DFT results

[optB88-vdW//r2SCAN+rVV10] non-crystalline HfO2 with 6.7 surface OH groups per square nanometer, inhibitor layer of (dimethylamino)dimethyl(octyl)silane (bound by SiMe2(nOct)(NMe2) + H* → SiC10H23* + C2H7N), 1.19 nm² supercell (remark: r2SCAN+rVV10 missed its lab check on layers' densities and losses; one patch of a glass that a learned potential made; sensitive to the site; this layer may not form): differential reaction energy per molecule between coverages of 0 and 0.8 nm⁻² = -1.95 eV
[r2SCAN+rVV10] dehydrated surface of amorphous SiO2 bearing strained, exposed Si centers and 1.4 free OH groups per square nanometer, bis(ethylcyclopentadienyl)ruthenium adsorbed on a full inhibitor layer of aniline (bound by aniline → C6H6N* + H*; 1.4 per nm²), less one molecule per cell,, 1.45 nm² supercell (remark: not checked against measurements; crowded by its periodic images; one patch of a glass that a learned potential made; the slab has a lower form): molecular E_ads, negative for exothermic adsorption = -1.11 eV
[transition-state theory on optB88-vdW//r2SCAN+rVV10] bare Ru(0001), reaction Ru(tmm)(CO)3 → Ru(tmm)(CO)2* + CO* (Ru(tmm)(CO)3 = tricarbonyl(trimethylenemethane)ruthenium) at a full inhibitor layer of dichlorodimethylsilane (bound by SiMe2Cl2 → SiC2H5Cl2* + ½ H2; 2.5 per nm²), less one molecule per cell,, 1.57 nm² cell, gas at 10 Pa (remark: not checked against measurements; the inhibitors move aside, over an unknown barrier; with estimated vibrations): log10 of the net turnover frequency in s⁻¹ at 150 °C, neglecting competing reactions = 4.2, log10 of the net turnover frequency in s⁻¹ at 250 °C, neglecting competing reactions = 4.2, log10 of the net turnover frequency in s⁻¹ at 350 °C, neglecting competing reactions = 4.1
[r2SCAN+rVV10] bare Cu(111) slab, reaction [C4H7O2]* + Hf(NMe2)4 → NMe2* + [C4H7O2]Hf(NMe2)3* (Hf(NMe2)4 = tetrakis(dimethylamido)hafnium) at a full inhibitor layer of butanoic acid (bound by nPrCOOH → C4H7O2* + ½ H2; 6.1 per nm²), less one molecule per cell,, 1.48 nm² supercell: d(Hf–O) of the reacting pair at the TS = 2.11 Å, d(Hf–N) of the reacting pair at the TS = 2.98 Å, d(N–Cu) of the reacting pair at the TS = 2.05 Å
[RPBE//r2SCAN+rVV10] bare (100) face of TiN, reaction AlH3(NMe3) → AlH2(NMe3)* + H* (AlH3(NMe3) = trihydrido(trimethylamine)aluminium), 1.16 nm² supercell (remark: not checked against measurements; its electronic state is in doubt): E(adsorbed products) − E(separated reactants) = 0.35 eV
[r2SCAN+rVV10] bare W(110) slab, MoCl5 adsorbed on a full inhibitor layer of (3-aminopropyl)triethoxysilane (bound by APTES → SiC7H18NO2* + C2H5O*; 1.3 per nm²), less one molecule per cell,, 1.48 nm² supercell: d_min(Cl_molecule–W_surface) = 2.45 Å, d_min(Mo_molecule–W_surface) = 2.70 Å, height of the precursor Mo atom above the topmost heavy atom of the undisturbed layer = -2.4 Å, net charge of the adsorbed molecule by Bader charge analysis = -1.97 e
[transition-state theory on ωB97M-V//r2SCAN+rVV10] non-crystalline Al2O3 with 7.2 surface OH groups per square nanometer, reaction O-H* + MoO2Cl2 → O-MoO2Cl* + HCl at a full inhibitor layer of (dimethylamino)dimethyl(3,3,3-trifluoropropyl)silane (bound by SiMe2(C2H4CF3)(NMe2) + H* → SiC5H10F3* + C2H7N; 1.8 per nm²), less one molecule per cell,, cell footprint 1.11 nm², gas pressure set to 10 Pa (remark: not checked against measurements; one patch of a glass that a learned potential made; the slab has a lower form; with estimated vibrations): Arrhenius activation energy referenced to the adsorbed state at 400 °C = 0.98 eV, base-10 logarithm of the unimolecular rate constant from the adsorbed state in s⁻¹ at 400 °C = 5.9, decadic logarithm of the reverse reaction rate constant, k in s⁻¹, at 400 °C = 10.0, log10 of the probability of reaction per gas-surface collision at 400 °C = -1.1